Relaxed structures from a DFT study of Er on Ga's site in GaAl3P4 (P-43m)

They can include metastable forms and reference structures, such as a clean host or a free molecule. Learned potentials proposed many of the starting structures, and made any amorphous part.

A periodic cell (Al18ErGa5P24), relaxed in r2SCAN with forces of up to 0.12 eV/Å left:
48
Lattice="-5.4726 -5.4726 5.4726 -5.4726 5.4726 5.4726 -5.4726 0 -10.9453" pbc="T T T"
P -6.817 1.342 -6.868
Al -8.156 -2.683 -5.464
Ga -5.449 0.005 -5.502
Al -8.165 2.686 -5.478
P -6.796 -1.331 -4.104
P -9.576 1.365 -4.107
P -9.415 -3.948 -3.948
Al -13.64 -0.012 -2.763
Al -2.781 0.005 -2.793
Al -10.933 -2.684 -2.693
Al -5.467 -2.733 -2.735
Al -8.203 0.005 -2.744
Al -10.944 2.684 -2.692
P -4.092 -1.374 -1.383
P -6.84 1.377 -1.385
P -9.563 4.09 -1.376
P -6.819 -4.088 -1.337
P -9.572 -1.325 -1.34
P -12.318 1.341 -1.33
Al -8.207 -2.717 -0.004
Ga -10.946 0.001 0.036
Ga -5.469 0.003 -0.045
Al -8.207 2.726 -0.003
P -9.595 -4.085 1.33
P -6.844 -1.322 1.332
P -4.098 1.342 1.325
P -12.323 -1.374 1.375
P -9.576 1.376 1.377
P -6.85 4.092 1.367
Al -10.948 -2.733 2.728
Al -5.483 -2.684 2.685
Al -8.211 0.007 2.737
Al -5.473 2.686 2.687
Al -13.634 0.005 2.786
Al -2.777 -0.012 2.758
P -6.997 -3.951 3.941
P -3.97 3.946 3.966
P -4.12 -1.375 4.118
P -9.614 -1.334 4.096
P -6.84 1.364 4.103
Er -5.475 -5.451 5.476
Al -8.255 -2.685 5.457
Ga -10.961 0.003 5.494
Ga -5.47 -0.002 5.469
Al -8.253 2.684 5.471
P -6.821 -1.372 6.82
P -9.598 1.34 6.862
P -6.981 3.94 6.979

A periodic cell (Al18ErGa5P24, charge +2), relaxed in r2SCAN with forces of up to 0.14 eV/Å left:
48
Lattice="-5.4726 -5.4726 5.4726 -5.4726 5.4726 5.4726 -5.4726 0 -10.9453" pbc="T T T"
P -9.593 -1.432 -6.814
P -6.878 1.342 -6.849
Al -8.106 -2.713 -5.495
Ga -5.479 -0.014 -5.524
Al -8.238 2.724 -5.48
Er -10.953 -5.054 -5.447
P -4.161 1.377 -4.185
P -6.8 -1.353 -4.077
P -9.586 1.347 -4.119
P -12.347 4.066 -4.067
P -9.262 -3.887 -3.781
Al -2.828 -0.074 -2.865
Al -13.65 -0.062 -2.754
Al -8.218 0.003 -2.765
Al -5.484 2.71 -2.762
Al -10.938 2.709 -2.749
Al -10.977 -2.693 -2.645
P -4.093 -1.383 -1.372
P -12.298 1.327 -1.382
P -6.842 1.353 -1.38
P -9.579 4.066 -1.36
P -6.784 -4.089 -1.303
P -9.557 -1.331 -1.345
Al -8.204 -2.731 -0.004
Ga -10.949 -0.003 0.039
Ga -5.459 0 -0.046
Al -8.205 2.696 -0.004
P -6.856 -1.336 1.348
P -12.323 -1.388 1.362
P -4.118 1.333 1.377
P -9.574 1.356 1.373
P -6.836 4.066 1.35
Al -5.433 -2.707 2.643
Al -2.771 -0.058 2.749
Al -10.928 2.714 2.748
Al -5.478 2.716 2.747
Al -13.58 -0.08 2.85
Al -8.197 0.003 2.758
P -7.131 -3.909 3.789
P -9.621 -1.352 4.069
P -6.828 1.346 4.112
Al -8.305 -2.713 5.474
Ga -10.939 -0.017 5.508
Ga -5.469 -0.024 5.469
Al -8.186 2.719 5.465
P -6.821 -1.433 6.803
P -9.537 1.337 6.838
P -9.559 -1.387 9.547

A periodic cell (Al18ErGa5P24, charge +2, atomic moments summing to 1.2 μB), relaxed in r2SCAN with forces of up to 0.12 eV/Å left:
48
Lattice="-5.4726 -5.4726 5.4726 -5.4726 5.4726 5.4726 -5.4726 0 -10.9453" pbc="T T T"
P -6.826 1.336 -6.851
P -9.595 -1.388 -6.82
Er -10.933 -5.325 -5.481
Al -8.127 -2.681 -5.491
Ga -5.452 -0.02 -5.497
Al -8.179 2.695 -5.465
P -6.798 -1.339 -4.086
P -9.576 1.355 -4.109
P -9.342 -3.893 -3.867
Al -2.796 -0.053 -2.811
Al -13.648 -0.005 -2.765
Al -10.962 -2.675 -2.662
Al -8.202 0.007 -2.748
Al -10.936 2.691 -2.709
Al -5.48 2.723 -2.743
P -4.1 -1.384 -1.375
P -6.838 1.364 -1.374
P -9.569 4.076 -1.365
P -6.816 -4.084 -1.335
P -9.558 -1.322 -1.337
P -12.311 1.334 -1.349
Al -8.208 -2.73 -0.004
Ga -10.946 -0.002 0.037
Ga -5.465 -0.001 -0.043
Al -8.207 2.706 -0.002
P -9.6 -4.086 1.329
P -6.859 -1.324 1.335
P -4.103 1.333 1.346
P -12.315 -1.383 1.369
P -9.58 1.368 1.372
P -6.847 4.079 1.358
Al -5.451 -2.679 2.659
Al -8.214 0.007 2.743
Al -10.937 2.725 2.736
Al -5.487 2.69 2.701
Al -13.618 -0.054 2.806
Al -2.766 -0.011 2.755
P -7.071 -3.897 3.867
P -3.993 3.969 3.986
P -9.622 -1.338 4.079
P -6.841 1.355 4.105
Al -8.29 -2.679 5.479
Ga -10.964 -0.019 5.488
Ga -5.473 0.017 5.471
Al -8.236 2.698 5.463
P -6.822 -1.391 6.814
P -9.591 1.338 6.842
P -6.937 3.982 6.939

A periodic cell (Al18ErGa5P24, charge -2), relaxed in r2SCAN with forces of up to 0.15 eV/Å left:
48
Lattice="-5.4726 -5.4726 5.4726 -5.4726 5.4726 5.4726 -5.4726 0 -10.9453" pbc="T T T"
P -6.823 1.343 -6.87
Al -8.144 -2.702 -5.467
Ga -5.446 0.03 -5.504
Al -8.149 2.698 -5.472
P -6.802 -1.323 -4.106
P -9.569 1.37 -4.121
P -9.419 -3.979 -3.97
P -12.444 3.949 -3.942
Al -13.627 -0.018 -2.769
Al -2.755 0.006 -2.779
Al -10.926 -2.698 -2.701
Al -8.198 0.043 -2.75
Al -10.908 2.689 -2.69
P -14.895 -1.497 -1.497
P -4.08 -1.367 -1.389
P -9.557 -1.326 -1.36
P -6.837 1.397 -1.388
P -9.544 4.109 -1.378
P -6.805 -4.068 -1.336
P -12.297 1.343 -1.345
Ga -5.461 0.008 -0.054
Al -8.206 -2.719 -0.014
Ga -10.928 0.017 0.027
Er -0.052 0.022 -0.021
Al -8.204 2.725 -0.012
P -9.592 -4.074 1.331
P -6.842 -1.308 1.325
P -4.095 1.356 1.326
P -12.307 -1.365 1.372
P -9.565 1.391 1.374
P -6.847 4.107 1.365
Al -10.946 -2.735 2.719
Al -5.469 -2.654 2.664
Al -8.19 0.019 2.737
Al -10.941 2.739 2.724
Al -5.468 2.736 2.7
Al -13.619 0.031 2.776
Al -2.785 -0.021 2.75
P -6.998 -3.917 3.916
P -4.117 -1.378 4.117
P -9.609 -1.314 4.081
P -6.825 1.375 4.099
Al -8.258 -2.658 5.442
Ga -10.954 0.009 5.488
Ga -5.474 -0.022 5.455
Al -8.227 2.726 5.463
P -6.822 -1.377 6.811
P -9.579 1.35 6.848

A periodic cell (Al18ErGa5P24, charge -2, atomic moments summing to 0.4 μB), relaxed in r2SCAN with forces of up to 0.12 eV/Å left:
48
Lattice="-5.4726 -5.4726 5.4726 -5.4726 5.4726 5.4726 -5.4726 0 -10.9453" pbc="T T T"
P -6.837 1.335 -6.87
Al -8.176 -2.715 -5.475
Ga -5.468 -0.005 -5.502
Al -8.186 2.691 -5.485
P -6.819 -1.347 -4.109
P -9.584 1.359 -4.113
P -9.426 -3.979 -3.96
Al -13.648 -0.016 -2.765
Al -8.217 -0.002 -2.753
Al -2.794 -0.007 -2.802
Al -10.946 -2.71 -2.715
Al -10.946 2.677 -2.701
Al -5.484 2.734 -2.75
P -4.101 -1.382 -1.387
P -9.579 -1.345 -1.358
P -6.855 1.375 -1.392
P -9.574 4.087 -1.381
P -6.826 -4.091 -1.346
P -12.316 1.324 -1.339
Ga -5.491 -0.009 -0.051
Al -8.215 -2.724 -0.011
Ga -10.942 -0.017 0.03
Er -0.048 -0.006 0.015
Al -8.218 2.721 -0.009
P -9.613 -4.089 1.321
P -6.852 -1.341 1.334
P -4.116 1.334 1.324
P -12.331 -1.385 1.368
P -9.581 1.372 1.372
P -6.863 4.088 1.359
Al -5.484 -2.709 2.69
Al -8.212 0.001 2.73
Al -10.95 2.734 2.728
Al -5.487 2.689 2.691
Al -13.642 -0.009 2.775
Al -2.795 -0.011 2.756
P -7.012 -3.969 3.925
P -3.982 3.964 3.958
P -4.133 -1.387 4.119
P -9.615 -1.344 4.086
P -6.849 1.358 4.101
Al -8.257 -2.708 5.451
Ga -10.969 -0.008 5.478
Ga -5.479 -0.018 5.467
Al -8.26 2.677 5.464
P -6.833 -1.385 6.811
P -9.605 1.326 6.852
P -7.016 3.926 7

A periodic cell (Al18ErGa5P24, charge -1, atomic moments summing to 0.2 μB), relaxed in r2SCAN with forces of up to 0.12 eV/Å left:
48
Lattice="-5.4726 -5.4726 5.4726 -5.4726 5.4726 5.4726 -5.4726 0 -10.9453" pbc="T T T"
P -6.815 1.335 -6.874
Al -8.142 -2.695 -5.475
Ga -5.442 0.009 -5.51
Al -8.159 2.688 -5.486
P -6.794 -1.334 -4.111
P -9.567 1.358 -4.12
P -9.408 -3.963 -3.963
P -12.442 3.942 -3.972
Al -13.628 -0.027 -2.773
Al -8.197 0.015 -2.753
Al -2.766 0.001 -2.796
Al -10.927 -2.694 -2.703
Al -10.924 2.687 -2.703
P -4.081 -1.378 -1.392
P -9.56 -1.333 -1.358
P -6.834 1.381 -1.392
P -9.549 4.092 -1.384
P -6.811 -4.085 -1.344
P -12.301 1.334 -1.347
Ga -5.462 0 -0.057
Al -8.202 -2.726 -0.013
Ga -10.933 -0.002 0.024
Al -8.2 2.718 -0.012
P -9.591 -4.084 1.324
P -6.837 -1.325 1.323
P -4.09 1.337 1.316
P -12.314 -1.38 1.363
P -9.57 1.379 1.367
P -6.843 4.092 1.36
Al -10.943 -2.741 2.718
Al -5.471 -2.68 2.668
Al -8.199 0.009 2.725
Al -2.773 -0.028 2.747
Al -10.935 2.731 2.727
Al -5.468 2.694 2.681
Al -13.625 0.006 2.769
P -6.99 -3.95 3.923
P -3.961 3.95 3.957
P -4.113 -1.383 4.111
P -9.604 -1.333 4.081
P -6.83 1.359 4.091
Al -8.251 -2.684 5.442
Er -5.479 -5.455 5.458
Ga -10.954 -0.001 5.481
Ga -5.466 -0.02 5.457
Al -8.237 2.693 5.459
P -6.816 -1.382 6.808
P -9.585 1.334 6.848

A periodic cell (Al18ErGa5P24, charge +1, atomic moments summing to 0.6 μB), relaxed in r2SCAN with forces of up to 0.12 eV/Å left:
48
Lattice="-5.4726 -5.4726 5.4726 -5.4726 5.4726 5.4726 -5.4726 0 -10.9453" pbc="T T T"
P -6.849 1.337 -6.865
Al -8.126 -2.682 -5.498
Ga -5.457 0.004 -5.514
Al -8.201 2.7 -5.482
Er -10.922 -5.26 -5.428
P -6.794 -1.336 -4.095
P -9.579 1.352 -4.114
P -9.304 -3.876 -3.834
Al -13.653 -0.035 -2.763
Al -8.207 0.006 -2.755
Al -2.797 -0.033 -2.819
Al -5.477 2.724 -2.755
Al -10.967 -2.675 -2.663
Al -10.943 2.692 -2.725
P -4.095 -1.38 -1.378
P -12.313 1.333 -1.36
P -6.839 1.367 -1.383
P -9.575 4.076 -1.371
P -6.802 -4.085 -1.32
P -9.563 -1.323 -1.341
Al -8.208 -2.723 -0.002
Ga -10.951 0.002 0.037
Ga -5.466 0.001 -0.045
Al -8.208 2.711 -0.005
P -9.607 -4.095 1.316
P -6.847 -1.329 1.336
P -4.11 1.341 1.349
P -12.323 -1.384 1.364
P -9.577 1.366 1.371
P -6.848 4.078 1.359
Al -5.468 -2.699 2.667
Al -8.21 0 2.742
Al -2.779 -0.035 2.747
Al -10.934 2.728 2.74
Al -5.482 2.698 2.716
Al -13.6 -0.048 2.823
P -7.043 -3.948 3.889
P -4.033 4.011 4.022
P -4.127 -1.397 4.119
P -9.619 -1.345 4.084
P -6.841 1.349 4.102
Al -8.279 -2.703 5.46
Ga -10.953 -0.013 5.498
Ga -5.475 -0.01 5.468
Al -8.226 2.695 5.463
P -6.829 -1.4 6.81
P -9.577 1.34 6.847
P -6.929 3.995 6.922

A periodic cell (Al36ErGa11P48), relaxed in r2SCAN:
96
Lattice="5.4726 10.9453 5.4726 5.4726 5.4726 -10.9453 -5.4726 10.9453 -5.4726" pbc="T T T"
P 1.368 15.047 -12.317
Al 2.735 13.678 -10.946
Ga -0.003 16.416 -10.947
Al 2.734 19.152 -10.94
P 4.101 9.573 -9.577
P 1.371 12.309 -9.581
P -1.37 15.045 -9.578
P 4.107 15.041 -9.582
P 1.369 17.781 -9.575
P 4.103 20.523 -9.578
Al 5.476 8.253 -8.162
Al 2.734 10.941 -8.21
Al 0.002 13.671 -8.218
Al 5.469 13.673 -8.208
Al 2.739 16.406 -8.217
Al 5.469 19.149 -8.214
Al 2.731 21.88 -8.205
Al 5.462 24.579 -8.162
P 1.372 15.035 -6.858
P 4.102 17.78 -6.851
P 6.819 20.542 -6.854
P 4.096 6.842 -6.846
P 1.369 9.572 -6.842
P 6.839 9.607 -6.806
P -1.375 12.314 -6.849
P 4.096 12.309 -6.842
P 6.84 15.043 -6.844
P 1.363 20.516 -6.841
P 4.089 23.233 -6.813
Ga -0.005 5.472 -5.468
Al 2.727 8.199 -5.47
Ga -0.003 10.943 -5.476
Ga 5.447 10.942 -5.451
Al 8.156 13.629 -5.464
Al -2.69 13.726 -5.469
Al 2.734 13.676 -5.476
Ga 0.022 16.416 -5.498
Ga 5.473 16.415 -5.474
Al 2.746 19.154 -5.482
Al 8.168 19.193 -5.48
Ga 5.476 21.89 -5.478
P 1.364 6.836 -4.101
P -1.371 9.575 -4.105
P 4.088 9.562 -4.1
P 1.37 12.308 -4.106
P 6.804 12.287 -4.085
P 4.104 15.043 -4.109
P -1.332 15.079 -4.107
P 1.388 17.76 -4.141
P 6.847 17.784 -4.104
P 4.139 20.512 -4.135
P -3.962 12.465 -3.962
P 9.422 14.899 -3.956
Al 0.008 19.102 -2.789
Al 2.784 21.878 -2.787
Al 2.736 5.468 -2.739
Al 0 8.205 -2.737
Al 5.47 8.203 -2.739
Al 2.728 10.933 -2.734
Al -2.697 10.95 -2.697
Al 0.006 13.679 -2.738
Al 5.463 13.681 -2.727
Al -2.736 16.413 -2.736
Al 2.74 16.408 -2.741
Al 8.159 16.405 -2.688
Al 5.476 19.149 -2.739
P 1.515 20.373 -1.522
P 1.369 4.101 -1.372
P -1.373 6.841 -1.373
P 4.103 6.837 -1.376
P 1.364 9.568 -1.365
P 4.093 12.308 -1.372
P 1.368 15.049 -1.37
P -1.374 17.791 -1.374
P 4.132 17.76 -1.383
P -1.348 12.32 -1.349
P 6.811 15.039 -1.333
Ga -0.002 5.47 -0.002
Al 2.737 8.2 -0.003
Ga -0.001 10.941 -0.001
Ga 5.47 10.944 0
Al 2.731 13.676 -0.003
Al 8.205 13.676 0.005
Ga 0 16.421 -0.001
Al 2.783 19.108 -0.01
Er 0.006 21.871 0.007
P 1.348 12.312 1.348
P 4.091 15.07 1.347
P 1.369 6.838 1.369
P 4.102 9.571 1.367
P 6.84 12.312 1.374
P 1.371 17.794 1.37
Al 2.698 10.945 2.698
Al 5.465 13.72 2.695
Al 2.733 16.415 2.735
P 3.968 12.45 3.967

A periodic cell (Al18ErGa5P24, charge +1, net moment 1 μB), relaxed in HSE06:
48
Lattice="-5.4726 -5.4726 5.4726 -5.4726 5.4726 5.4726 -5.4726 0 -10.9453" pbc="T T T"
P -6.848 1.325 -6.868
Al -8.118 -2.658 -5.536
Ga -5.446 0.01 -5.508
Al -8.203 2.693 -5.493
Er -10.84 -5.295 -5.351
P -6.803 -1.336 -4.099
P -9.584 1.357 -4.119
P -9.249 -3.795 -3.778
Al -8.215 0.01 -2.755
Al -2.777 -0.021 -2.791
Al -11.007 -2.652 -2.658
Al -10.952 2.686 -2.727
Al -5.476 2.725 -2.748
P -4.1 -1.382 -1.383
P -12.318 1.322 -1.365
P -6.849 1.369 -1.393
P -9.584 4.071 -1.377
P -6.814 -4.078 -1.335
P -9.569 -1.327 -1.343
Al -8.213 -2.724 0.002
Ga -10.953 0.008 0.043
Ga -5.478 -0.003 -0.049
Al -8.209 2.714 -0.007
P -9.592 -4.098 1.336
P -6.848 -1.338 1.335
P -4.114 1.34 1.333
P -12.323 -1.396 1.353
P -9.573 1.369 1.374
P -6.857 4.081 1.358
Al -5.491 -2.71 2.676
Al -8.21 -0.004 2.736
Al -2.785 -0.029 2.731
Al -10.933 2.734 2.731
Al -5.487 2.695 2.698
Al -13.594 -0.071 2.822
P -6.975 -4.001 3.958
P -4.037 4 4.01
P -9.61 -1.35 4.083
P -4.138 -1.386 4.105
P -6.847 1.359 4.095
Al -8.268 -2.717 5.443
Ga -10.957 -0.023 5.489
Ga -5.483 0.001 5.46
Al -8.238 2.695 5.458
P -6.844 -1.385 6.799
P -9.595 1.343 6.841
P -6.935 3.988 6.92
Al -8.2 -0.03 8.174

A periodic cell (Al18ErGa5P24), relaxed in HSE06:
48
Lattice="-5.4726 -5.4726 5.4726 -5.4726 5.4726 5.4726 -5.4726 0 -10.9453" pbc="T T T"
P -6.817 1.342 -6.868
Al -8.156 -2.683 -5.464
Ga -5.449 0.005 -5.502
Al -8.165 2.686 -5.478
P -6.796 -1.331 -4.104
P -9.576 1.365 -4.107
P -9.415 -3.948 -3.948
Al -13.64 -0.012 -2.763
Al -2.781 0.005 -2.793
Al -10.933 -2.684 -2.693
Al -5.467 -2.733 -2.735
Al -8.203 0.005 -2.744
Al -10.944 2.684 -2.692
P -4.092 -1.374 -1.383
P -6.84 1.377 -1.385
P -9.563 4.09 -1.376
P -6.819 -4.088 -1.337
P -9.572 -1.325 -1.34
P -12.318 1.341 -1.33
Al -8.207 -2.717 -0.004
Ga -10.946 0.001 0.036
Ga -5.469 0.003 -0.045
Al -8.207 2.726 -0.003
P -9.595 -4.085 1.33
P -6.844 -1.322 1.332
P -4.098 1.342 1.325
P -12.323 -1.374 1.375
P -9.576 1.376 1.377
P -6.85 4.092 1.367
Al -10.948 -2.733 2.728
Al -5.483 -2.684 2.685
Al -8.211 0.007 2.737
Al -5.473 2.686 2.687
Al -13.634 0.005 2.786
Al -2.777 -0.012 2.758
P -6.997 -3.951 3.941
P -3.97 3.946 3.966
P -4.12 -1.375 4.118
P -9.614 -1.334 4.096
P -6.84 1.364 4.103
Er -5.475 -5.451 5.476
Al -8.255 -2.685 5.457
Ga -10.961 0.003 5.494
Ga -5.47 -0.002 5.469
Al -8.253 2.684 5.471
P -6.821 -1.372 6.82
P -9.598 1.34 6.862
P -6.981 3.94 6.979

A periodic cell (Al18ErGa5P24, charge -1, net moment 1 μB), relaxed in HSE06:
48
Lattice="-5.4726 -5.4726 5.4726 -5.4726 5.4726 5.4726 -5.4726 0 -10.9453" pbc="T T T"
P -9.433 3.947 -6.98
P -6.823 1.334 -6.884
Al -8.137 -2.692 -5.472
Ga -5.446 0.013 -5.515
Al -8.151 2.693 -5.482
P -6.793 -1.326 -4.109
P -9.575 1.364 -4.132
P -9.414 -3.957 -3.968
P -12.438 3.932 -3.966
Al -13.631 -0.035 -2.773
Al -8.207 0.02 -2.762
Al -2.756 0.002 -2.786
Al -5.466 2.723 -2.757
Al -10.923 -2.688 -2.695
Al -10.918 2.686 -2.697
P -4.087 -1.382 -1.405
P -9.557 -1.325 -1.351
P -12.305 1.332 -1.35
P -6.834 1.373 -1.398
P -9.545 4.096 -1.382
P -6.812 -4.093 -1.344
Ga -5.456 0 -0.059
Al -8.202 -2.733 -0.013
Ga -10.935 0.006 0.028
Al -8.203 2.707 -0.017
P -9.584 -4.097 1.326
P -6.839 -1.323 1.316
P -4.096 1.343 1.322
P -12.308 -1.375 1.371
P -9.561 1.371 1.377
P -6.854 4.089 1.351
Al -5.47 -2.676 2.661
Al -8.187 0.009 2.736
Al -2.777 -0.035 2.742
Al -10.942 2.723 2.722
Al -5.473 2.707 2.681
Al -13.632 0.012 2.763
P -6.985 -3.939 3.927
P -4.109 -1.392 4.11
P -9.611 -1.329 4.077
P -6.822 1.368 4.098
Al -8.26 -2.68 5.441
Er -5.482 -5.458 5.46
Ga -10.952 0.003 5.489
Ga -5.467 -0.031 5.455
Al -8.238 2.702 5.455
P -6.818 -1.391 6.81
P -9.576 1.339 6.848

A periodic cell (Al18ErGa5P24, charge +2, net moment 2 μB), relaxed in HSE06:
48
Lattice="-5.4726 -5.4726 5.4726 -5.4726 5.4726 5.4726 -5.4726 0 -10.9453" pbc="T T T"
P -9.595 -1.382 -6.816
P -6.823 1.325 -6.844
Er -10.927 -5.299 -5.488
Al -8.121 -2.68 -5.504
Ga -5.442 -0.024 -5.49
Al -8.18 2.69 -5.468
P -6.806 -1.34 -4.086
P -9.578 1.362 -4.108
P -12.4 3.994 -4.016
P -9.327 -3.869 -3.851
Al -2.8 -0.063 -2.808
Al -13.648 -0.004 -2.766
Al -10.978 -2.674 -2.657
Al -8.21 0.008 -2.75
Al -10.941 2.691 -2.71
Al -5.48 2.724 -2.734
P -4.101 -1.395 -1.372
P -6.847 1.363 -1.378
P -9.57 4.07 -1.369
P -6.823 -4.079 -1.346
P -9.561 -1.328 -1.34
P -12.306 1.324 -1.35
Al -8.209 -2.73 -0.004
Ga -10.942 -0.005 0.046
Ga -5.47 -0.006 -0.049
Al -8.207 2.708 -0.002
P -9.596 -4.082 1.34
P -6.858 -1.333 1.341
P -4.106 1.321 1.345
P -12.315 -1.394 1.369
P -9.57 1.367 1.376
P -6.848 4.073 1.364
Al -5.432 -2.678 2.656
Al -8.207 0.009 2.745
Al -10.937 2.726 2.728
Al -5.483 2.687 2.7
Al -13.616 -0.064 2.804
Al -2.762 -0.013 2.755
P -7.088 -3.872 3.85
P -3.994 3.974 3.987
P -9.615 -1.336 4.08
P -6.841 1.363 4.105
Al -8.299 -2.677 5.492
Ga -10.977 -0.022 5.482
Ga -5.474 0.024 5.471
Al -8.233 2.696 5.469
P -6.822 -1.388 6.81
P -9.594 1.327 6.834

A periodic cell (Al18ErGa5P24, charge -2), relaxed in HSE06:
48
Lattice="-5.4726 -5.4726 5.4726 -5.4726 5.4726 5.4726 -5.4726 0 -10.9453" pbc="T T T"
P -6.84 1.34 -6.882
P -9.577 -1.385 -6.824
Al -8.133 -2.707 -5.464
Ga -5.454 0.044 -5.507
Al -8.145 2.695 -5.463
P -12.291 -1.382 -4.123
P -6.802 -1.313 -4.106
P -9.587 1.367 -4.135
P -9.422 -3.979 -3.977
P -12.434 3.94 -3.936
Al -13.637 -0.027 -2.769
Al -2.741 0.002 -2.768
Al -8.204 0.057 -2.759
Al -10.922 -2.703 -2.694
Al -10.899 2.688 -2.68
P -14.893 -1.502 -1.48
P -4.09 -1.373 -1.404
P -9.555 -1.314 -1.365
P -12.299 1.334 -1.352
P -6.825 1.387 -1.389
P -9.543 4.119 -1.369
P -6.808 -4.075 -1.328
Al -8.217 -2.725 -0.016
Ga -10.923 0.027 0.029
Ga -5.453 0.002 -0.048
Er -0.051 0.017 -0.027
Al -8.205 2.712 -0.021
P -9.583 -4.089 1.341
P -6.849 -1.314 1.317
P -4.101 1.371 1.327
P -12.304 -1.355 1.371
P -9.554 1.385 1.386
P -6.856 4.1 1.354
Al -10.947 -2.741 2.711
Al -5.465 -2.643 2.661
Al -8.178 0.014 2.749
Al -2.793 -0.028 2.737
Al -10.952 2.729 2.718
Al -5.47 2.752 2.704
Al -13.624 0.036 2.773
P -6.992 -3.903 3.918
P -9.617 -1.316 4.075
P -6.822 1.39 4.103
Al -8.26 -2.646 5.443
Ga -5.482 -0.036 5.446
Ga -10.949 0.009 5.496
Al -8.229 2.74 5.461
P -9.573 1.36 6.849

A periodic cell (Al18ErGa5P24, charge +1, net moment 1 μB), relaxed in DD-RSH-CAM:
48
Lattice="-5.4726 -5.4726 5.4726 -5.4726 5.4726 5.4726 -5.4726 0 -10.9453" pbc="T T T"
P -6.861 1.324 -6.87
Al -8.115 -2.665 -5.539
Ga -5.457 0.005 -5.512
Al -8.206 2.699 -5.492
Er -10.848 -5.259 -5.356
P -6.805 -1.345 -4.091
P -9.582 1.359 -4.12
P -4.126 1.369 -4.139
P -9.239 -3.792 -3.765
Al -8.214 0.012 -2.758
Al -2.78 -0.025 -2.797
Al -11.012 -2.656 -2.654
Al -10.949 2.69 -2.731
Al -5.471 2.726 -2.749
P -4.095 -1.386 -1.383
P -12.313 1.32 -1.374
P -6.849 1.373 -1.399
P -9.583 4.065 -1.371
P -6.817 -4.072 -1.334
P -9.561 -1.331 -1.347
Ga -5.476 0.001 -0.055
Al -8.215 -2.726 0.009
Ga -10.951 0.003 0.042
Al -8.206 2.71 -0.006
P -6.847 -1.333 1.333
P -4.112 1.34 1.334
P -12.323 -1.401 1.356
P -9.567 1.365 1.376
P -6.857 4.077 1.36
Al -5.49 -2.708 2.671
Al -8.206 -0.005 2.741
Al -2.786 -0.037 2.728
Al -10.928 2.728 2.733
Al -5.482 2.697 2.7
Al -13.592 -0.077 2.827
P -6.987 -3.996 3.945
P -4.047 4.009 4.021
P -4.14 -1.391 4.105
P -9.613 -1.346 4.086
P -6.846 1.364 4.093
Al -8.272 -2.716 5.444
Ga -10.962 -0.018 5.493
Ga -5.484 0.001 5.46
Al -8.234 2.695 5.462
P -6.846 -1.39 6.798
P -9.591 1.344 6.846
P -6.926 3.995 6.912
Al -8.2 -0.036 8.177

A periodic cell (Al18ErGa5P24), relaxed in DD-RSH-CAM with forces of up to 0.12 eV/Å left:
48
Lattice="-5.4726 -5.4726 5.4726 -5.4726 5.4726 5.4726 -5.4726 0 -10.9453" pbc="T T T"
P -6.818 1.339 -6.868
P -9.592 -1.373 -6.822
Er -10.945 -5.446 -5.469
Al -8.158 -2.69 -5.468
Ga -5.445 0 -5.5
Al -8.167 2.687 -5.483
P -6.809 -1.333 -4.105
P -9.569 1.37 -4.104
P -9.421 -3.949 -3.951
P -12.444 3.947 -3.968
Al -13.642 -0.01 -2.764
Al -2.781 0.007 -2.786
Al -10.938 -2.686 -2.695
Al -5.474 -2.728 -2.737
Al -8.208 0.005 -2.741
Al -10.944 2.682 -2.693
P -4.086 -1.385 -1.384
P -6.845 1.385 -1.395
P -9.558 4.087 -1.385
P -6.826 -4.082 -1.341
P -9.576 -1.329 -1.342
P -12.315 1.336 -1.331
Ga -5.47 0.004 -0.055
Al -8.206 -2.712 -0.002
Ga -10.94 0.003 0.048
Al -8.208 2.727 -0.004
P -9.588 -4.082 1.334
P -6.835 -1.328 1.333
P -4.097 1.338 1.327
P -12.326 -1.383 1.377
P -9.568 1.386 1.389
P -6.86 4.087 1.377
Al -10.942 -2.73 2.729
Al -5.476 -2.686 2.689
Al -8.205 0.003 2.733
Al -5.471 2.686 2.687
Al -13.633 0.006 2.779
Al -2.776 -0.014 2.759
P -6.991 -3.951 3.946
P -3.974 3.952 3.966
P -9.607 -1.333 4.096
P -6.846 1.371 4.095
Al -8.257 -2.689 5.459
Ga -10.971 -0.002 5.492
Ga -5.474 0.007 5.47
Al -8.248 2.685 5.478
P -6.826 -1.374 6.819
P -9.6 1.337 6.86

A periodic cell (Al18ErGa5P24, charge -1, net moment 1 μB), relaxed in DD-RSH-CAM:
48
Lattice="-5.4726 -5.4726 5.4726 -5.4726 5.4726 5.4726 -5.4726 0 -10.9453" pbc="T T T"
P -9.432 3.949 -6.978
P -6.826 1.336 -6.887
P -9.579 -1.393 -6.837
Al -8.138 -2.694 -5.472
Ga -5.446 0.013 -5.516
Al -8.151 2.692 -5.482
P -6.796 -1.329 -4.108
P -9.573 1.367 -4.129
P -9.416 -3.959 -3.969
P -12.436 3.935 -3.967
Al -13.632 -0.034 -2.773
Al -8.207 0.02 -2.763
Al -2.753 0.002 -2.784
Al -5.466 2.722 -2.758
Al -10.924 -2.691 -2.697
Al -10.918 2.687 -2.698
P -4.085 -1.386 -1.407
P -9.555 -1.328 -1.353
P -12.308 1.335 -1.353
P -6.836 1.373 -1.4
P -9.542 4.093 -1.384
P -6.814 -4.092 -1.346
Ga -5.455 -0.001 -0.058
Al -8.203 -2.734 -0.013
Ga -10.935 0.006 0.028
Al -8.203 2.706 -0.017
P -9.581 -4.096 1.33
P -6.842 -1.326 1.318
P -4.094 1.348 1.325
P -12.311 -1.378 1.373
P -9.558 1.372 1.38
P -6.858 4.086 1.353
Al -5.469 -2.676 2.662
Al -8.186 0.008 2.737
Al -2.777 -0.034 2.74
Al -10.943 2.722 2.721
Al -5.471 2.71 2.683
Al -13.633 0.013 2.762
P -6.983 -3.938 3.929
P -9.609 -1.332 4.074
P -6.825 1.373 4.095
Al -8.259 -2.679 5.442
Er -5.483 -5.457 5.459
Ga -10.951 0.002 5.49
Ga -5.468 -0.03 5.454
Al -8.236 2.705 5.456
P -6.82 -1.393 6.813
P -9.573 1.343 6.851
